Calculated properties

Crystal & Symmetry & Method & Result \\
\hline
Cu2Al2SeSTe2 & C2 & r2SCAN & mean separation ⟨d⟩ between aluminum and its 4 closest neighbors 2.486 Å \\
monoclinic Al$_{2}$S$_{3}$ & #9 & r2SCAN & mean separation ⟨d⟩ between aluminum and its 4 closest neighbors 2.268 Å \\
InAlGa2P4 & Pmm2 & r2SCAN & mean separation ⟨d⟩ between aluminum and its 4 closest neighbors 2.373 Å \\
triclinic Al$_{3}$GaPAs$_{2}$Sb & #1 & HSE06 & mean separation ⟨d⟩ between aluminum and its 4 closest neighbors 2.490 Å \\
GaAlIn2N4 & Pc & r2SCAN & mean separation ⟨d⟩ between aluminum and its 4 closest neighbors 1.894 Å; mean separation ⟨d⟩ between indium and its 4 closest neighbors 2.163 Å \\
Y2Ga2AlBAs6 & C2 & HSE06 & mean separation ⟨d⟩ between aluminum and its 4 closest neighbors 2.553 Å; mean separation ⟨d⟩ between boron and its 4 closest neighbors 2.163 Å \\
orthorhombic Ba$_{2}$Mg$_{2}$AlGa$_{5}$ & #21 & r2SCAN & mean separation ⟨d⟩ between aluminum and its 4 closest neighbors 2.748 Å \\
monoclinic InAl$_{3}$GaPAs$_{4}$ & #8 & HSE06 & mean separation ⟨d⟩ between aluminum and its 4 closest neighbors 2.447 Å; mean separation ⟨d⟩ between gallium and its 4 closest neighbors 2.461 Å \\
orthorhombic Al$_{2}$Ga$_{2}$N$_{2}$PAs & #42 & r2SCAN & mean separation ⟨d⟩ between aluminum and its 4 closest neighbors 2.154 Å \\
Al4N3P & Cm & r2SCAN & mean separation ⟨d⟩ between aluminum and its 4 closest neighbors 2.022 Å \\
monoclinic In$_{5}$Al$_{2}$GaN$_{8}$ & #8 & r2SCAN & mean separation ⟨d⟩ between aluminum and its 4 closest neighbors 1.936 Å; mean separation ⟨d⟩ between gallium and its 4 closest neighbors 1.979 Å \\
monoclinic Al$_{2}$In$_{2}$SnO$_{8}$ & #12 & r2SCAN & mean separation ⟨d⟩ between aluminum and its 4 closest neighbors 1.785 Å \\